formula  symmetry  functional  total magnetic moment per atom [μB per atom]
KMg3Pt2  P6/mmm  r2SCAN+rVV10  0.00
AgCl5Ga  C2  r2SCAN+rVV10  0.00